Calculations on an adlayer of EtCp on Ru(10-11) (1.59 nm² cell) with RPBE//rev-vdW-DF2 (remark: not checked against measurements; a forced packing, past saturation) yield a mean formation energy per adsorbate (4.4 per nm², against CH4(g) and H2(g)) of 9.50 eV. Calculations on a layer of Mo adatoms on the Mo(111) surface (periodic surface cell of 1.2 square nanometres) with r2SCAN+rVV10//rev-vdW-DF2 (remark: not checked against measurements; a forced packing, past saturation) yield a mean formation energy per adsorbate (18.3 per nm², against Mo(s)) of 0.29 eV. With RPBE//rev-vdW-DF2, we obtain for the (CH3)3CN adlayer on the N-terminated ε-TaN(10-11) surface (periodic surface cell of 1.12 square nanometres) (remark: not checked against measurements; a forced packing, past saturation) a mean formation energy per adsorbate (4.5 per nm², against CH4(g), NH3(g) and H2(g)) of 4.53 eV. With RPBE//rev-vdW-DF2, we obtain for an adlayer of acac on Rh(111) (1.57 nm² cell, acac: acetylacetonate) (remark: not checked against measurements; lies above a mixture of thinner and denser layers in rev-vdW-DF2) a mean formation energy per adsorbate (3.8 per nm², against CH4(g), H2O(g) and H2(g)) of 7.65 eV. Calculations on Cu(111) with an adlayer of B atoms (periodic surface cell of 0.9 square nanometres) with optB88-vdW//rev-vdW-DF2 (remark: lies above a mixture of thinner and denser layers in rev-vdW-DF2) yield a mean formation energy per adsorbate (4.4 per nm², against BH3(g) and H2(g)) of -0.10 eV, a mean formation energy per adsorbate (6.7 per nm², against BH3(g) and H2(g)) of -0.41 eV, a mean formation energy per adsorbate (8.9 per nm², against BH3(g) and H2(g)) of -0.46 eV, a mean formation energy per adsorbate (11.1 per nm², against BH3(g) and H2(g)) of -0.53 eV, a mean formation energy per adsorbate (13.3 per nm², against BH3(g) and H2(g)) of -0.62 eV and a mean formation energy per adsorbate (15.5 per nm², against BH3(g) and H2(g)) of -0.61 eV. Calculations on SiF(ads) on CoSi(100), mixed Co–Si termination (periodic surface cell of 1.17 square nanometres) with RPBE//rev-vdW-DF2 (remark: not checked against measurements) yield a mean formation energy per adsorbate (11.9 per nm², against HF(g), SiH4(g) and H2(g)) of -1.04 eV, a mean formation energy per adsorbate (12.8 per nm², against HF(g), SiH4(g) and H2(g)) of -0.92 eV and a mean formation energy per adsorbate (15.4 per nm², against HF(g), SiH4(g) and H2(g)) of -0.63 eV. Calculations on Co(0001) with an adlayer of H atoms (periodic surface cell of 0.85 square nanometres) with optB88-vdW//rev-vdW-DF2 (remark: not checked against measurements) yield a mean formation energy per adsorbate (16.5 per nm², against H2(g)) of -0.42 eV, a mean formation energy per adsorbate (18.8 per nm², against H2(g)) of -0.42 eV, a mean formation energy per adsorbate (21.2 per nm², against H2(g)) of -0.33 eV and a mean formation energy per adsorbate (23.5 per nm², against H2(g)) of -0.26 eV. With optB88-vdW//rev-vdW-DF2, we obtain for an adlayer of IrCp on Ir(211) (1.09 nm² cell) (remark: not checked against measurements) a mean formation energy per adsorbate (0.9 per nm², against Ir(s), CH4(g) and H2(g)) of 3.82 eV, a mean formation energy per adsorbate (1.8 per nm², against Ir(s), CH4(g) and H2(g)) of 3.90 eV, a mean formation energy per adsorbate (2.7 per nm², against Ir(s), CH4(g) and H2(g)) of 4.08 eV and a mean formation energy per adsorbate (3.7 per nm², against Ir(s), CH4(g) and H2(g)) of 4.59 eV.